DFT results

According to BEEF-vdW, Y$_4$SeS$_2$ (10-11) (space group R-3m) (d$_{slab}$ = 6.6 Å) has a workfunction of 3.69 eV.

At the DFT-r2SCAN level, Rh$_3$Zn$_2$Al (010) (space group Cmmm) (d$_{slab}$ = 6.3 Å) shows a workfunction of 4.85 eV.

At the DFT-PBEsol level, LaNi$_3$Si$_2$ (10-10) (space group P6$_3$/mmc) (d$_{slab}$ = 3.4 Å) shows a workfunction of 4.25 eV.

According to DFT (LDA), a two-dimensional (2D) nanosheet of Sb$_3$Se$_4$ (remark: doubtful) has a workfunction of 4.84 eV.

At the DFT-r2SCAN level, the (001) surface of ScZr2Bi (space group Cmcm) (4.3 Å film) shows a workfunction of 3.55 eV.

According to AM05, LaPdAg$_2$In$_4$ (10-10) (space group R-3m) (d$_{slab}$ = 4.0 Å) has a workfunction of 3.54 eV.

At the DFT-HSE06 level, Pt$_7$Sn$_3$ (110) (space group C2/m) (d$_{slab}$ = 7.6 Å) shows a workfunction of 4.94 eV.

At the DFT-HSE06 level, Ag$_2$CuAl$_4$ (010) (space group Imm2) (d$_{slab}$ = 9.6 Å) (remark: doubtful: the cell's symmetry or starting geometry may have kept it from a lower structure) shows a workfunction of 4.33 eV.

At the optB86b-vdW level, ScRu$_2$P$_2$ (100) (space group I4/mmm) (d$_{slab}$ = 4.0 Å) shows a workfunction of 4.82 eV.

At the DFT-r2SCAN level, Ag$_4$Al$_3$ (100) (space group Immm) (d$_{slab}$ = 4.6 Å) shows a workfunction of 4.38 eV.

According to DFT-PBEsol, LaIrRhSnP (100) (space group P4/nmm) (d$_{slab}$ = 8.2 Å) has a workfunction of 4.00 eV.

According to DFT-HSE06, PtNi$_2$ (010) (space group C2/m) (d$_{slab}$ = 7.3 Å) (remark: doubtful) has a workfunction of 4.57 eV.

According to DFT-PBEsol, La$_2$CoNiO$_6$ (11-20) (space group R-3) (d$_{slab}$ = 5.4 Å) has a workfunction of 5.12 eV.

At the BLYP level, the (11-20) surface of AlB2-type TaB2 (space group P6/mmm) (4.6 Å film) (remark: doubtful) shows a workfunction of 4.87 eV. Measurements on TaB2 (P6/mmm) find a work function of 4.06 eV (extrapolated to 0 K from linear high-temperature dependence).

According to DFT-r2SCAN, In$_2$GaN$_3$ (10-10) (space group P-3m1) (d$_{slab}$ = 11.1 Å) has a workfunction of 5.18 eV.

According to r2SCAN+rVV10, ScCo (110) (space group Pm-3m) (d$_{slab}$ = 10.9 Å) has a workfunction of 4.25 eV.

At the r2SCAN+SOC level, NbPt$_2$Pd$_6$ (100) (space group C2/m) (d$_{slab}$ = 11.1 Å) shows a workfunction of 4.69 eV.

According to DFT-r2SCAN, the (11-20) surface of Ti2InS (space group R3m) (6.7 Å film) has a workfunction of 4.07 eV.

At the DFT (LDA) level, Ti$_3$Sb (111) (space group Pm-3m) (d$_{slab}$ = 9.5 Å) shows a workfunction of 4.33 eV.

At the GAM level, lead on the silver site ($\mathrm{Pb_{Ag}}$) in a sheet of AgAuCl$_4$ (silver tetrachloroaurate) (on 1 of 6 sublattice sites) shows a workfunction of 5.98 eV.

At the DFT-r2SCAN level, Pd$_2$Ag$_7$ (10-10) (space group P-31m) (d$_{slab}$ = 4.3 Å) (remark: doubtful) shows a workfunction of 4.29 eV.

According to DFT-PBEsol, YPtNi (10-10) (space group P-62m) (d$_{slab}$ = 17.6 Å) has a workfunction of 3.45 eV.

According to DFT-HSE06, a (001)-cut slab of BaIr$_4$In$_6$ (thickness t ≈ 10 Å (ordered-cell indices)) (remark: doubtful: this k-mesh is coarse for a metal) has a workfunction of 3.93 eV.

According to DFT-HSE06, the (11-20) surface of PtNiAgAl3 (space group P3m1) (5.8 Å film) has a workfunction of 4.31 eV.